According to PET-OMat-S (machine-learned potential), Pd$_{5}$Sn in Cmme has a cell volume per atom of 16.0 Å³/atom.